Simulation summary

NiIr7Si4 [Pm]
functional: a learned potential, harmonic, on a structure that the potential relaxed and DFT didn't
lowest optical phonon at Γ (negative if imaginary) by a learned potential: 85 cm⁻¹
highest phonon at Γ without the LO shift by a learned potential: 394 cm⁻¹
lowest phonon among the waves that double the cell (negative if imaginary) by a learned potential: 45 cm⁻¹
most imaginary phonon (negative, or 0 if there is none) by a learned potential: 0 cm⁻¹
top of the phonon spectrum by a learned potential: 423 cm⁻¹
mean phonon frequency by a learned potential: 203 cm⁻¹

Cu4Y3Ba [Pmmm], element: Ba
functional: a learned potential, harmonic, on a structure that the potential relaxed and DFT didn't
lowest optical phonon at Γ (negative if imaginary) by a learned potential: 30 cm⁻¹
highest phonon at Γ without the LO shift by a learned potential: 235 cm⁻¹
lowest phonon among the waves that double the cell (negative if imaginary) by a learned potential: 10 cm⁻¹
most imaginary phonon (negative, or 0 if there is none) by a learned potential: 0 cm⁻¹
top of the phonon spectrum by a learned potential: 243 cm⁻¹
mean phonon frequency by a learned potential: 117 cm⁻¹